First-principles data

NaHf2VF11 [C2/m], O substituting for F (site 1 of 5), 1 in 22
functional: r2SCANh
calculated maximum gap around the Fermi energy: 3.045 eV
calculated energy gap between occupied and unoccupied states: 0.190 eV
net magnetic moment of the simulation cell (spin only): 5 μB
maximum spin magnetic moment on a single atom: 2.110 μB